Calculated properties

| formula | system | functional | remark | result |
|---|---|---|---|---|
| amorphous SiO2 with 4.1×10¹⁴ OH/cm² | bis(2,4-dimethylpentadienyl)ruthenium adsorbed on a full inhibitor layer of acetic acid (bound by AcOH + OH* → C2H3O2* + H2O; 3.4 per nm²), 1.45 nm² surface unit cell | transition-state theory on rev-vdW-DF2//r2SCAN+rVV10 | not checked against measurements; one patch of a glass that a learned potential made; the slab has a lower form; with estimated vibrations | 150 °C rate constant for desorption as the intact molecule, as log10(k/s⁻¹) 12.2 |
| bare W(110) | tetrakis(tert-butoxo)hafnium adsorbed on a full inhibitor layer of ethanol (bound by EtOH → C2H5O* + ½ H2; 6.7 per nm²), 1.48 nm² cell | transition-state theory on r2SCAN+rVV10 | not checked against measurements; with estimated vibrations | 150 °C rate constant for desorption as the intact molecule, as log10(k/s⁻¹) 12.8 |
| bare Cu(111) | dichlorobis(cyclopentadienyl)hafnium adsorbed on a full inhibitor layer of acetic acid (bound by AcOH → C2H3O2* + ½ H2; 6.7 per nm²), 1.48 nm² cell | transition-state theory on optB88-vdW//r2SCAN+rVV10 | not checked against measurements; with estimated vibrations | 150 °C rate constant for desorption as the intact molecule, as log10(k/s⁻¹) 12.3 |
| β-Si3N4(0001) with 6.0 OH and 6.0 NH per nm², carrying the product of O-H* + MoO2Br2 → O-MoO2Br* + HBr | H2 adsorbed, 1.50 nm² surface unit cell | transition-state theory on ωB97M-V//r2SCAN+rVV10 | not checked against measurements; the reference surface relaxed to a lower form; the slab has a lower form | 250 °C rate constant for desorption as the intact molecule, as log10(k/s⁻¹) 13.0; 350 °C rate constant for desorption as the intact molecule, as log10(k/s⁻¹) 13.0; 450 °C rate constant for desorption as the intact molecule, as log10(k/s⁻¹) 13.0 |
| bare Ru(0001) | tetrakis(ethylmethylamido)hafnium adsorbed on a full inhibitor layer of bis(dimethylamino)dimethylsilane (bound by SiMe2(NMe2)2 → SiC6H17N2* + ½ H2; 1.9 per nm²), 1.57 nm² cell | transition-state theory on r2SCAN+rVV10 | not checked against measurements; with estimated vibrations | 150 °C rate constant for desorption as the intact molecule, as log10(k/s⁻¹) 11.9 |
| amorphous HfO2 with 6.7×10¹⁴ OH/cm² | MoO2Cl2 adsorbed on a full inhibitor layer of ethanol (bound by EtOH + OH* → C2H5O* + H2O; 5.9 per nm²), 1.19 nm² surface unit cell | transition-state theory on r2SCAN+rVV10 | not checked against measurements; one patch of a glass that a learned potential made; with estimated vibrations | 250 °C rate constant for desorption as the intact molecule, as log10(k/s⁻¹) 12.6 |
| clean TiN (100) facet | bis(tert-butylimido)bis(dimethylamido)molybdenum adsorbed on a full inhibitor layer of pyridine (bound by pyridine → C5H4N* + ½ H2; 4.5 per nm²), 1.78 nm² surface unit cell | transition-state theory on r2SCAN+rVV10 | not checked against measurements; with estimated vibrations | 150 °C rate constant for desorption as the intact molecule, as log10(k/s⁻¹) 12.6 |
| Si(100)-(2×1), with one Cl on each dimer atom | (tert-butyl)phosphine adsorbed, 1.18 nm² cell | transition-state theory on optB88-vdW//r2SCAN+rVV10 | not checked against measurements | 150 °C rate constant for desorption as the intact molecule, as log10(k/s⁻¹) 12.5 |